First-principles data

Pt5In2 (Cccm), (110) surface, 11.9 Å film / r2SCAN / density of states within about 0.2 eV of the Fermi energy: 0.506 states/eV per atom
tetragonal VAu$_8$(001) surface (I4/mmm, tetragonal), 4.0 Å thick layer / r2SCAN (remark: not the ground state; doubtful) / density of states within about 0.2 eV of the Fermi energy: 0.292 states/eV per atom / spin polarisation near the Fermi level: -24.88 %
monoclinic Mn$_2$Fe(100) surface (C2/m, monoclinic), 8.6 Å thick layer / r2SCAN (remark: doubtful) / density of states within about 0.2 eV of the Fermi energy: 1.052 states/eV per atom / spin polarisation near the Fermi level: -11.27 % / highest spin moment of any atom: 3.594 μB
tetragonal Cd$_4$SnSe$_5$(001) surface (I4/mmm, tetragonal), 14.2 Å thick layer / PBEsol / density of states within about 0.2 eV of the Fermi energy: 0.212 states/eV per atom
tetragonal V$_2$Pt$_3$Zn(110) surface (P4/mmm, tetragonal), 7.7 Å thick layer / PBEsol / density of states within about 0.2 eV of the Fermi energy: 1.024 states/eV per atom
tetragonal Y$_3$Ru$_2$Zn(101) surface (P4/mmm, tetragonal), 12.9 Å thick layer / PBEsol / density of states within about 0.2 eV of the Fermi energy: 0.646 states/eV per atom
orthorhombic Mg$_2$Ir$_2$Al(010) surface (Immm, orthorhombic), 5.6 Å thick layer / v2-sregTM (remark: doubtful) / density of states within about 0.2 eV of the Fermi energy: 0.358 states/eV per atom
tetragonal MnFe$_3$Ni(110) surface (I4mm, tetragonal), 9.8 Å thick layer / r2SCAN / density of states within about 0.2 eV of the Fermi energy: 0.667 states/eV per atom / spin polarisation near the Fermi level: -55.27 % / highest spin moment of any atom: 3.983 μB
RuNi2Al3 (P4/mmm), (101) surface, 5.6 Å film / BLYP / density of states within about 0.2 eV of the Fermi energy: 0.633 states/eV per atom
tetragonal SrMgPdGe$_2$ (I$\bar{4}$m2, tetragonal) / SCAN+rVV10 / density of states within about 0.2 eV of the Fermi energy: 0.324 states/eV per atom
hexagonal Y$_3$FeAl$_3$Sn$_2$(10$\bar{1}$0) surface (P$\bar{6}$2m, hexagonal), 12.4 Å thick layer / HSE06 / density of states within about 0.2 eV of the Fermi energy: 0.254 states/eV per atom
Au2Cu (P-62m) / vdW-DF-C09 / density of states within about 0.2 eV of the Fermi energy: 0.282 states/eV per atom
PtZn$_3$, slab model of the (100) surface, roughly 8 Å in thickness, outermost Pt sites occupied by Pd / PBEsol (remark: doubtful) / density of states within about 0.2 eV of the Fermi energy: 0.273 states/eV per atom
monoclinic Ca$_2$LaCu$_4$Ga$_2$(110) surface (C2/m, monoclinic), 7.8 Å thick layer / PBEsol / density of states within about 0.2 eV of the Fermi energy: 0.700 states/eV per atom
rhombohedral Hf$_2$ZrTiN$_4$(11$\bar{2}$0) surface (R$\bar{3}$m, rhombohedral), 6.3 Å thick layer / rev-vdW-DF2 (remark: doubtful) / density of states within about 0.2 eV of the Fermi energy: 0.542 states/eV per atom
Hf$_4$InC$_2$Sb, slab model of the (11$\bar{2}$0) surface, with a thickness of about 8 Å, orientation given in the ordered crystal's own axes / LDA / density of states within about 0.2 eV of the Fermi energy: 0.537 states/eV per atom
monoclinic ScPd$_6$Ga$_2$(010) surface (C2/m, monoclinic), 9.0 Å thick layer / r²SCAN+SOC / density of states within about 0.2 eV of the Fermi energy: 0.465 states/eV per atom
trigonal CaScCu$_2$Ge$_2$(11$\bar{2}$0) surface (P$\bar{3}$m1, trigonal), 8.4 Å thick layer / PBEsol / density of states within about 0.2 eV of the Fermi energy: 0.471 states/eV per atom
trigonal RbMnVCl$_6$ (P312, trigonal) / LDA / density of states within about 0.2 eV of the Fermi energy: 0.793 states/eV per atom / spin polarisation near the Fermi level: 100 % / highest spin moment of any atom: 4.277 μB
trigonal RuIr$_2$Co$_2$ (P$\bar{3}$m1, trigonal) / PBEsol / density of states within about 0.2 eV of the Fermi energy: 0.933 states/eV per atom / spin polarisation near the Fermi level: -11.57 % / highest spin moment of any atom: 1.620 μB
tetragonal MnCoNi$_2$(100) surface (I4/mmm, tetragonal), 5.2 Å thick layer / PBEsol / density of states within about 0.2 eV of the Fermi energy: 1.357 states/eV per atom / spin polarisation near the Fermi level: -23.15 % / highest spin moment of any atom: 3.640 μB
tetragonal MgAgZn$_2$(100) surface (I$\bar{4}$m2, tetragonal), 4.1 Å thick layer / r²SCAN+D3(BJ) (remark: doubtful) / density of states within about 0.2 eV of the Fermi energy: 0.299 states/eV per atom
tetragonal InBi$_3$Te$_4$(100) surface (I4/mmm, tetragonal), 12.8 Å thick layer / HSE03 (remark: doubtful) / density of states within about 0.2 eV of the Fermi energy: 0.441 states/eV per atom
tetragonal HfMn$_2$P$_2$ (I4/mmm, tetragonal) / r²SCAN+rVV10 / density of states within about 0.2 eV of the Fermi energy: 0.647 states/eV per atom